Computed values

revTPSS gives PtPd3Ni2Si3 (Amm2) (+1.5% biaxial strain in the (001) plane) a calculated bandgap of 0.00 eV. hybrid DFT (HSE06) predicts that Ba1 F6 V1 (No. 166) has a calculated bandgap of 3.24 eV.